Within r²SCAN, Th6InAlC2 [Fm-3m, no. 225] is found to have a shear modulus of 54.9 GPa and a Young's modulus of 137 GPa.